DFT results

## Fr2AgAlF6 (Fm-3m)
DFT (r2SCAN) results
principal component of the electric field gradient at the francium site: 0.00 ×10²¹ V/m²
principal component of the electric field gradient at the silver site: 0.00 ×10²¹ V/m²
principal component of the electric field gradient at the aluminum site: 0.00 ×10²¹ V/m²
principal component of the electric field gradient at the fluorine site: 8.59 ×10²¹ V/m²
asymmetry parameter of the electric field gradient at F: 0.00

## CuCoF4 (I4/mcm)
r2SCAN+U results
modulus of the cobalt nuclear quadrupole coupling e²Qq/h: 16.2 MHz
highest nuclear quadrupole resonance frequency of cobalt: 3.47 MHz
principal component of the electric field gradient at the fluorine site: -7.30 ×10²¹ V/m²
asymmetry parameter of the electric field gradient at F: 0.93

## Rb2NaInH6 (Fm-3m)
DFT (r2SCAN) results
shortest In–H bond length: 1.96 angstrom
shortest Na–H bond length: 2.33 angstrom
shortest Rb–H bond length: 3.04 angstrom

## Tl2WCl6 (I4/mmm)
r2SCAN+U+rVV10 results
Neel temperature: 21 K
MFA critical temperature T_c: 27 K
Curie-Weiss temperature θ_CW: -31 K
magnon bandwidth W: 7.5 meV
maximum magnon velocity v_max: 5.8 km/s
spin-wave velocity along the slowest direction: 3.6 km/s

## Y2Fe2Al2C (C2/m)
DFT (r2SCAN) results
mean Bader basin volume V_Bader of Y: 15.6 Å3
mean Bader basin volume V_Bader of Fe: 17.8 Å3
mean Bader basin volume V_Bader of Al: 20.1 Å3
mean Bader basin volume V_Bader of C: 14.1 Å3

## Zr2Fe2GeSiC (Cm)
DFT (r2SCAN) results
mean Bader basin volume V_Bader of Zr: 13.7 Å3
mean Bader basin volume V_Bader of Fe: 11.8 Å3
mean Bader basin volume V_Bader of Ge: 19.3 Å3
mean Bader basin volume V_Bader of Si: 17.8 Å3
mean Bader basin volume V_Bader of C: 12.4 Å3

## MgInGa (F-43m)
DFT (r2SCAN) results
bulk modulus B: 51 GPa

## BaV2O5 (Pmmn)
r2SCAN+U results
electron DOS effective mass: 7.8 m0
effective density of states for electrons at room temperature: 5.5e+20 cm^-3
ΔE to next CB (same spin): 0.00 eV
hole effective mass m_h*: 8.8 m0
hole DOS effective mass: 14 m0
effective density of states for holes at room temperature: 1.4e+21 cm^-3

## Rb2PdI2Cl2 (Pmm2)
r2SCAN+rVV10 results
shortest Pd–Cl bond length: 2.38 angstrom
shortest Pd–I bond length: 2.59 angstrom
shortest Rb–Cl bond length: 3.30 angstrom

## VFe5Al4 (P4/mmm)
DFT (r2SCAN) results
V 3d electron count per atom (filled states): 3.9
centroid of the occupied V 3d PDOS (E_F = 0): -3.00 eV
Fe 3d electron count per atom (filled states): 6.9
centroid of the occupied Fe 3d PDOS (E_F = 0): -2.58 eV
Al 3p electron count per atom (filled states): 2.5
centroid of the occupied Al 3p PDOS (E_F = 0): -4.19 eV

## Ti6Fe5Ir (Immm)
DFT (r2SCAN) results
second-order elastic constant C11: 195 GPa
second-order elastic constant C12: 37.6 GPa
second-order elastic constant C13: 32.3 GPa
second-order elastic constant C22: 219 GPa
second-order elastic constant C23: 35.6 GPa
second-order elastic constant C33: 193 GPa

## double perovskite strontium aluminum tantalate (Fm-3m)
DFT (r2SCAN) results
highest nuclear quadrupole resonance frequency of oxygen: 0.392 MHz